Calculated properties

Q: What does PBEsol give for Mo6Al7 [R-3m] (+1.6% uniaxial strain along [11-20], other dimensions held)?
A: The N(E) within ~0.4 eV of EF is 0.573 states/eV per atom, the E_strained − E_unstrained is 3.587 meV per atom and the tension-positive uniaxial stress is 4.978 GPa.

Task: estimate the r2SCAN result for orthorhombic Ba2 O6 Ti1 Zr1 [Pmm2].
Answer: lattice parameter a 4.117 angstrom, b-axis lattice constant 8.141 angstrom, lattice constant c 4.175 angstrom, theoretical density 6.048 g/cm^3, mean nearest-neighbour distance 2.146 angstrom and minimum first-shell coordination distance d_min of Ba 2.822 angstrom

Task: estimate the PBEsol result for orthorhombic ordered W0.5Mo0.5 [Pmmm] (-4.5% (100) biaxial strain).
Answer: longest W bond length in the first coordination shell 2.684 angstrom and lattice strain perpendicular to the (100) planes 4.099 %

Task: estimate the PET-OMat-S (machine-learned potential) result for TiNbCo4 [Pmma].
Answer: ΔEf -0.23 eV/atom

Task: estimate the rVV10 result for hexagonal Cr1 Mo1 S4 [P-6m2].
Answer: computed min. direct gap 0.639 eV

Q: What does PBE give for CoPdB [Fdd2]?
A: The lattice parameter a is 8.501 angstrom, the b-axis lattice constant is 9.669 angstrom and the lattice constant c is 6.314 angstrom.

Q: What does AM05 give for trigonal Br6 Ca1 La1 Na1 [P312]?
A: The bulk elastic modulus is 24 GPa.

Task: estimate the PBEsol result for rhombohedral Bi1 F6 Zn1 [R-3] (uniaxially strained by -2.4% along [0001]).
Answer: lattice parameter a 5.681 angstrom, lattice constant c 14.00 angstrom, theoretical density 4.943 g/cm^3, mean nearest-neighbour distance 2.009 angstrom, minimum first-shell coordination distance d_min of F 1.989 angstrom and longest F bond length in the first coordination shell 2.149 angstrom

Q: What does PBEsol give for CuRh2Se4 [Fd-3m] (+0.5% biaxial strain in the (110) plane)?
A: The E_strained − E_unstrained is 0.277 meV per atom and the mean in-plane stress σ∥ (positive = tensile) is 0.497 GPa.

Q: What does mBJ give for monoclinic Al1 N3 Y2 [C2/m]?
A: The computed min. direct gap is 1.558 eV.

Task: estimate the PBEsol result for tetragonal Al1 As1 B2 P2 [I-4m2].
Answer: bulk elastic modulus 124 GPa

Task: estimate the HSE06@PBE result for hexagonal Al1 Ga1 In2 S6 [P-6m2] (at 1 gigapascals).
Answer: computed band gap 1.10 eV

Task: estimate the PBEsol result for Mo2Cu [P-3m1].
Answer: N(E) within ~0.4 eV of EF 0.932 states/eV per atom

Q: What does PET-OMat-S (machine-learned potential) give for tetragonal Ag1 Sc1 Se2 [P4/mmm] (remark: without LO-TO splitting)?
A: The highest phonon wavenumber at q = 0 (without LO–TO splitting) is 178 cm^-1.

Experiment gives Pd (Fm-3m) a shear modulus of 50 GPa (fcc, 298 K, annealed), a Young's modulus of 115 GPa (fcc, 293 K, static), a C11 of 234.1 GPa and a C12 of 176.1 GPa (0 K, adiabatic).
Task: estimate the PBE result for palladium.
Answer: N(E) within ~0.2 eV of EF 2.248 states/eV per atom, mean Fermi speed 2.745 10⁵ m/s, isotropic shear modulus μ (Hill approximation) 42.33 GPa, Hill-averaged Young's modulus 117.2 GPa, elastic stiffness c11 199.0 GPa and elastic stiffness c12 153.2 GPa

Task: estimate the r2SCAN result for WVSSe3 [P3m1] (on the lattice of WMoSSe3).
Answer: N(E) within ~0.2 eV of EF 0.071 states/eV per atom, spin polarisation near the Fermi level -45.78 % and maximum spin magnetic moment on a single atom 1.076 μ_B

Task: estimate the PBEsol result for trigonal ordered MnS0.5Te0.5 [P3m1] (constrained to the Cd2STe lattice).
Answer: mean Fermi speed 1.442 10⁵ m/s and maximum spin magnetic moment on a single atom 4.325 μ_B

Q: What does r2SCAN give for TaVCN [Pmm2] (-1.5% uniaxial strain along [100])?
A: The longest Ta bond length in the first coordination shell is 2.230 angstrom and the ⟨ε⊥⟩ is 0.262 %.

Q: What does r2SCAN give for tetragonal ordered Hf0.5Zr0.5N [P4/mmm]?
A: The N(E) within ~0.2 eV of EF is 0.299 states/eV per atom and the mean Fermi speed is 10.42 10⁵ m/s.

Task: estimate the PBE result for CaMnSO2 [P4/mmm] (at 2 GPa).
Answer: computed band gap 0.00 eV

In experiments on Nb (Im-3m), the density is 8.6 g/cm³ (fibre).
Task: estimate the PBEsol result for hcp niobium [P63/mmc].
Answer: theoretical density 8.592 g/cm^3, mean nearest-neighbour distance 2.831 angstrom, lattice parameter a 2.831 angstrom, lattice constant c 5.174 angstrom and avg. NN distance at the Nb site (12 neighbors) 2.946 angstrom

Q: What does rigid-ion Morse (force field) give for cubic perovskite BTO (uniaxially strained by +3% along [001])?
A: The E_strained − E_unstrained is 4.348 meV per atom and the tension-positive uniaxial stress is 3.536 GPa.

Q: What does revPBE give for tetragonal Ba1 O6 Sr1 Zr2 [P4/mmm]?
A: The computed band gap is 3.33 eV.

Task: estimate the GFN1-xTB (tight binding) result for rhombohedral Ge2 Pb1 Si5 [R3m].
Answer: bulk elastic modulus 62 GPa

In experiments on CrCl3 (P3212), a = 6, c = 17.3 Å (hexagonal CrCl3 type).
Task: estimate the rVV10 result for trigonal chromium(III) chloride [P3212].
Answer: lattice parameter a 6.005 angstrom and mean nearest-neighbour distance 2.366 angstrom

Task: estimate the PBEsol result for SnSiO4 [Ima2] (remark: doubtful).
Answer: harmonic mean of the directional hole effective masses 1.770 m₀

Measurements on unstrained TiO2 (phase not stated) find a refractive index of 2.71 (average index). Measurements on unstrained TiO2 (rutile, P42/mnm) find an electronic permittivity of 7 (single crystal, direction not clearly stated) and a size of the birefringence of 0.287 (visible).
Task: estimate the PBE result for rhombohedral titanium dioxide [R32] (constrained to the SnO2 lattice).
Answer: lowest optical-branch frequency at the BZ center (negative for an imaginary mode) 114.0 cm^-1, mean electronic dielectric constant ε∞ 3.035, zero-frequency electronic refractive index (directional average) 1.742 and optical birefringence (extraordinary minus ordinary) 0.054

Q: What does PBE+U give for cubic Ca1 Co3 O12 Pt4 [Im-3]?
A: The computed gap between occupied and unoccupied bands at the sampled k-points (may overestimate the band gap, reported as 0 below 0.1 eV) is 0.40 eV.

Q: What does PBEsol give for hexagonal Ag1 Au2 Sn1 [P-6m2]?
A: The N(E) within ~0.2 eV of EF is 0.499 states/eV per atom and the mean Fermi speed is 8.029 10⁵ m/s.

Experimentally, FeGe (hexagonal, P6/mmm) has a = 5.003 Å (X-ray diffraction).
Task: estimate the PBE result for hexagonal iron germanide (ferromagnetic (0001) planes stacked antiferromagnetically).
Answer: lattice parameter a 4.972 angstrom, lattice constant c 4.060 angstrom, theoretical density 7.363 g/cm^3 and mean nearest-neighbour distance 2.486 angstrom

Q: What does PBE give for tetragonal Lu1 O8 Si2 Ta1 [I-4m2] (remark: doubtful: it includes the strain energy of another functional's geometry)?
A: The ΔEf is -2.86 eV/atom.

Task: estimate the PBEsol result for rhombohedral Fe2 Ni1 Ru1 [R-3m] (constrained to the Fe2CoNi lattice).
Answer: mean Fermi speed 2.859 10⁵ m/s and maximum spin magnetic moment on a single atom 1.654 μ_B